Task: estimate the r2SCAN + Landauer transport result for the Σ75 (7-51)[11-2] symmetric tilt grain boundary in fcc Rh (remark: this method missed its lab check).
Answer: specific resistance 0.292 fΩ m², mean electron reflection probability 40.5 % and Landauer conductance per area 1.387 ×10¹⁵ S/m²

Q: What does r2SCAN + Landauer transport give for the Σ67 (972)[-111] symmetric tilt grain boundary in bcc W (remark: this method missed its lab check; may not be converged)?
A: The specific resistance is 1.32 fΩ m², the mean electron reflection probability is 52.1 % and the Landauer conductance per area is 0.3934 ×10¹⁵ S/m².

Q: What does LAK + Landauer transport give for the Σ9 (114)[1-10] symmetric tilt grain boundary in bcc Nb (remark: the same calculation in r2SCAN missed its lab check; a lower structure may exist)?
A: The specific resistance is 0.707 fΩ m², the mean electron reflection probability is 57.2 % and the Landauer conductance per area is 0.8088 ×10¹⁵ S/m².

Task: estimate the r2SCAN + Landauer transport result for the Σ29 (520)[001] symmetric tilt grain boundary in fcc Cu (remark: this method missed its lab check).
Answer: specific resistance 0.147 fΩ m², mean electron reflection probability 14.5 % and Landauer conductance per area 0.9835 ×10¹⁵ S/m²

Task: estimate the PBEsol + Landauer transport result for the Σ7 (21-30) twin boundary in WC-type TaN (remark: the same calculation in r2SCAN missed its lab check on pure metals' clean boundaries; may include another fault beside the boundary; a lower structure may exist; sensitive to the cell, as the crystal has few channels).
Answer: specific resistance 126 fΩ m², mean electron reflection probability 85.1 % and Landauer conductance per area 0.006732 ×10¹⁵ S/m²

Task: estimate the PBEsol + Landauer transport result for WSi$_2$ (C11b) (323) twin boundary (remark: the same calculation in r2SCAN missed its lab check on pure metals' clean boundaries; sensitive to the cell, as the crystal has few channels).
Answer: specific resistance 14.1 fΩ m², mean electron reflection probability 68.0 % and Landauer conductance per area 0.04825 ×10¹⁵ S/m²

Q: What does LAK + Landauer transport give for the fcc Cu(111) / 2.7 O atoms per nm² / hcp Ru(0001) junction (listed from the bottom up, matched at 13:12 surface cells, strained by up to 1.4%, each crystal's close-packed rows turned from the last one's by 16°) (remark: the same calculation in r2SCAN missed its lab check on sharp joins of pure metals; an idealized interface; a lower structure may exist)?
A: The specific resistance is 0.965 fΩ m², the mean electron reflection probability (incident from the lower Cu) is 47.2 %, the mean electron reflection probability (incident from the upper Ru) is 66.2 % and the Landauer conductance per area is 0.5873 ×10¹⁵ S/m².

Task: estimate the r2SCAN + Landauer transport result for the D022 Al3Nb(112) / 7 atomic planes of N-terminated rock-salt TiN(111) / D022 Al3Nb(112) junction (layers named in order from the bottom, domain matching 3:10:3 in surface cells, strain within 3.1%, close-packed rows offset in azimuth by 28° then 28° relative to the preceding layer, two leads crystallographically aligned) (remark: this method missed its lab check on sharp joins of pure metals; an idealized interface; sensitive to the cell, as the crystal has few channels; a lower structure may exist).
Answer: specific resistance 22.6 fΩ m², mean electron reflection probability 69.3 % and Landauer conductance per area 0.03069 ×10¹⁵ S/m²

Q: What does PBEsol + Landauer transport give for RuAl (CsCl prototype) with Ru-for-Al substitution at the asymmetric (3 $\bar{4}$ 0)/(2 $\bar{1}$1 10) CSL boundary (Σ75, 52.2°) (most stable configuration found, antisite areal density 3.0 nm⁻²) (remark: the same calculation in r2SCAN missed its lab check on pure metals' clean boundaries; without spin, though a magnetic state lies lower)?
A: The specific resistance is 1.49 fΩ m², the mean electron reflection probability (incident from the (3 -4 0) grain) is 67.0 %, the mean electron reflection probability (incident from the (2 -11 10) grain) is 67.1 % and the Landauer conductance per area is 0.4499 ×10¹⁵ S/m².

Task: estimate the LAK + Landauer transport result for the Os(hcp)/W(bcc) interface in the (0001)/(110) orientation (stack given from the bottom upwards, 15:14 matched surface cells, coherency strain up to 1%, azimuthal misorientation 11° between successive crystals' close-packed rows) (remark: the same calculation in r2SCAN missed its lab check; an idealized interface).
Answer: specific resistance 1.39 fΩ m², mean electron reflection probability (incident from the lower Os) 71.0 %, mean electron reflection probability (incident from the upper W) 42.7 % and Landauer conductance per area 0.4084 ×10¹⁵ S/m²

Q: What does PBEsol+SOC + Landauer transport give for the Σ5 (110)/(7-10)[001] asymmetric tilt grain boundary in fcc Ir (remark: the same calculation in r2SCAN missed its lab check; may not be converged)?
A: The specific resistance is 0.710 fΩ m², the mean electron reflection probability (incident from the (110) grain) is 57.6 %, the mean electron reflection probability (incident from the (7-10) grain) is 57.8 % and the Landauer conductance per area is 0.8138 ×10¹⁵ S/m².

Q: What does r2SCAN + Landauer transport give for the Σ9 (552)/(-1-12)[1-10] asymmetric tilt grain boundary in CsCl-type RhAl (remark: this method missed its lab check on pure metals' clean boundaries)?
A: The specific resistance is 3.86 fΩ m², the mean electron reflection probability (incident from the (552) grain) is 61.5 %, the mean electron reflection probability (incident from the (-1-12) grain) is 62.5 % and the Landauer conductance per area is 0.1607 ×10¹⁵ S/m².

Q: What does r2SCAN + Landauer transport give for the bcc Mo(110) / bcc W(110) junction (bottom-up layer order, up to 0.3% applied strain, close-packed rows parallel) (remark: this method missed its lab check; an idealized interface)?
A: The specific resistance is 0.287 fΩ m², the mean electron reflection probability (incident from the lower Mo) is 35.0 %, the mean electron reflection probability (incident from the upper W) is 7.91 % and the Landauer conductance per area is 0.7471 ×10¹⁵ S/m².

Task: estimate the LAK + Landauer transport result for the L12-Al$_3$Sc(111)/O (27.7 nm⁻²)/L12-Al$_3$Sc(111) stack (stack given from the bottom upwards, close-packed rows parallel, two leads in alignment) (remark: the same calculation in r2SCAN missed its lab check on sharp joins of pure metals; an idealized interface; tunneling, so only an order of magnitude; a lower structure may exist).
Answer: specific resistance 325 fΩ m², mean electron reflection probability 99.4 % and Landauer conductance per area 0.003059 ×10¹⁵ S/m²

Q: What does LAK + Landauer transport give for the Σ67 (337)[1-10] symmetric tilt grain boundary in fluorite NiSi2 (remark: the same calculation in r2SCAN missed its lab check on pure metals' clean boundaries; a lower structure may exist; may depend on the cell's size)?
A: The specific resistance is 2.92 fΩ m², the mean electron reflection probability is 60.8 % and the Landauer conductance per area is 0.2080 ×10¹⁵ S/m².

Task: estimate the PBEsol+SOC + Landauer transport result for the L12 Al3Sc(111) / CsCl-type IrAl(110) junction (listed from the bottom up, matched at 5:12 surface cells, strained by up to 1.8%, each crystal's close-packed rows turned from the last one's by 19°) (remark: the same calculation in r2SCAN missed its lab check on sharp joins of pure metals; an idealized interface; a layer is distorted or partly rebuilt).
Answer: specific resistance 5.31 fΩ m², mean electron reflection probability (incident from the lower Al3Sc) 76.6 %, mean electron reflection probability (incident from the upper IrAl) 59.0 % and Landauer conductance per area 0.1278 ×10¹⁵ S/m²